When the (11-20) surface of HfZrN2 in P-6m2 (4.7 Å film) is calculated with DFT-PBEsol, the workfunction is 3.72 eV.

When a (110) film of CrCo (about 9 Å thick ({100} on the underlying cubic axes), with Nb for the outermost Cr) is calculated with DFT-PBEsol, the workfunction is 4.27 eV.